Computed values

formula & space group & theory & ε_2^inter(3 eV) & ε_2^inter(5 eV) \\
\hline
TiWCr2 & Fm-3m & r2SCAN & 30 & 15 \\